DFT results

Within r²SCAN+rVV10, Fm-3m MgO(100) on top of P63mc BeO(10-10) is found to have a work per unit area to separate the interface into two free surfaces of 0.851 J/m^2, a shortest interatomic distance across the interface of 1.80 Å and a dipole-induced potential shift at the interface of -1.70 eV.
Within r²SCAN+rVV10, Fm-3m CaO(100) on top of Immm CsS(011) is found to have a work per unit area to separate the interface into two free surfaces of 0.268 J/m^2, a shortest interatomic distance across the interface of 3.08 Å and a dipole-induced potential shift at the interface of 0.508 eV.
Within r²SCAN+rVV10, I4/mmm Gd2BiO2(001) on Fm-3m RbF(100) (remark: this method failed a lab check: work of separation) is found to have a work per unit area to separate the interface into two free surfaces of 0.470 J/m^2.
Within r²SCAN+rVV10, I-42d AgGaS2(101) on Pm-3m SrZrO3(100) is found to have a work per unit area to separate the interface into two free surfaces of 1.20 J/m^2, a shortest interatomic distance across the interface of 1.86 Å and a dipole-induced potential shift at the interface of 2.30 eV.
Within r²SCAN+rVV10, Fm-3m TiN(100) on top of Pm-3m ScAl3(100), coincidence cell 2 is found to have a work per unit area to separate the interface into two free surfaces of 1.52 J/m^2, a shortest interatomic distance across the interface of 2.11 Å and a contact potential of -0.916 eV.
R-3m Sb(0001) on P42/nmc ZrO2(100), fit 3 was studied in r²SCAN+rVV10 (remark: this method failed a lab check: work of separation), where its work per unit area to separate the interface into two free surfaces equals 0.514 J/m^2.
Within r²SCAN+rVV10, Fm-3m NaCl(100) on I4/m Ba2CaWO6(110) is found to have a work per unit area to separate the interface into two free surfaces of 0.419 J/m^2, a shortest interatomic distance across the interface of 2.45 Å and a dipole-induced potential shift at the interface of 0.603 eV.
Within r²SCAN+rVV10, Fd-3m LaPt2(111) on top of Fm-3m CaF2(111), coincidence cell 3 (remark: this method failed a lab check: work of separation) is found to have a work per unit area to separate the interface into two free surfaces of 0.605 J/m^2.
Within r²SCAN+rVV10, R-3m CdCl2(0001) on top of P4/nmm BiOI(001) is found to have a work per unit area to separate the interface into two free surfaces of 0.175 J/m^2, a shortest interatomic distance across the interface of 3.69 Å and a dipole-induced potential shift at the interface of -0.0329 eV.
P6/mmm LaCu2(10-11) on top of Fm-3m ScB12(100) was studied in r²SCAN+rVV10, where its work per unit area to separate the interface into two free surfaces equals 3.17 J/m^2, its shortest interatomic distance across the interface equals 2.00 Å and its contact potential equals -2.25 eV.
Within r²SCAN+rVV10, Im-3m Cs(110) on Fd-3m YRh2(110) is found to have a work per unit area to separate the interface into two free surfaces of 1.05 J/m^2, a shortest interatomic distance across the interface of 3.22 Å and a contact potential of -2.10 eV.
P63mc BeO(10-10) on top of P4mm BaTiO3(210) was studied in r²SCAN+rVV10, where its work per unit area to separate the interface into two free surfaces equals 1.64 J/m^2, its shortest interatomic distance across the interface equals 1.60 Å and its dipole-induced potential shift at the interface equals 0.665 eV.
C2/c Lu2SiO5(20-1) on top of Pnma SnSe(100) was studied in r²SCAN+rVV10, where its work per unit area to separate the interface into two free surfaces equals 0.552 J/m^2, its shortest interatomic distance across the interface equals 2.37 Å and its dipole-induced potential shift at the interface equals -0.0698 eV.
Pm-3m LuMg(111) on top of P63/mmc BaAgP(0001) was studied in r²SCAN+rVV10 (remark: this method failed a lab check: work of separation), where its work per unit area to separate the interface into two free surfaces equals 1.67 J/m^2.
P-6m2 NbN(10-11) on top of P42/mnm TiO2(110), coincidence cell 4 was studied in r²SCAN+rVV10 (remark: this method failed a lab check: work of separation), where its work per unit area to separate the interface into two free surfaces equals 2.37 J/m^2.
Fm-3m Pt(111) on top of Pmmn Cu3Al(100) was studied in r²SCAN+rVV10, where its work per unit area to separate the interface into two free surfaces equals 4.36 J/m^2, its shortest interatomic distance across the interface equals 2.40 Å and its contact potential equals 0.830 eV.